Computed values

Task: estimate the PET-OMat-S (machine-learned potential) result for V substituting for Si (site 1 of 2) in ZrSi5N8 (space group I-4) (1 in 10).
Answer: substitutional energy 0.9 eV

Task: estimate the PBE+rVV10L result for Ge5C (space group P-1).
Answer: density of states within about 0.4 eV of the Fermi energy 0.110 states/eV per atom

Task: estimate the PBE+D3(BJ) result for an isolated sheet of CdI2-type MgBr2 (2-layer).
Answer: calculated energy gap 4.7 eV
When bulk MgBr2 (P-3m1) is measured, the band gap is 8.2 eV.

Q: What does r2SCAN give for the beta-cristobalite SiO2 (110) surface (space group I-42d) (slab thickness = 7.1 Å)?
A: The avg. NN distance rNN is 1.573 Å, the film thickness (nucleus to nucleus) is 6.123 Å and the minimum distance between any two atoms is 1.514 Å.

Task: estimate the HSE06@PBE result for the Ga2AlPAs2 (100) surface (space group I-4m2) (slab thickness = 5.9 Å).
Answer: calculated energy gap 0.9 eV

Task: estimate the PBEsol result for Ag substituting for Na in Na2Be2O3 (space group P21/c) (1 in 8).
Answer: substitutional energy 2.9 eV

Q: What does mBJ give for KLiTa2O6 (space group R3)?
A: The calculated energy gap is 4.0 eV.

Q: What does SevenNet-0 (machine-learned potential) give for Al_{Sc} (site 1 of 2) in ordered Sc0.6In0.4N (space group Immm) (site fraction 1/9)?
A: The substitutional energy is 2.3 eV.

Q: What does r2SCAN give for V_{Nb}⁰ in NbSiC2 (space group P63mc) (supercell of 32 atoms)?
A: The density of states within about 0.4 eV of the Fermi energy is 0.294 states/eV per atom.

Task: estimate the RPBE result for the zinc-blende AlSb (110) surface (slab thickness = 13.1 Å) (remark: doubtful: it includes the strain energy of another functional's geometry).
Answer: surface energy σ 0.5 J m-2

Task: estimate the PBE result for the (0001) surface of D019 MoCo3 (space group P63/mmc) (6.1 Å film).
Answer: surface energy σ 2.6 J m-2

Task: estimate the PET-OMat-S (machine-learned potential) result for the MgAl (10-10) surface (space group R-3m) (slab thickness = 8.8 Å).
Answer: surface energy σ 0.7 J m-2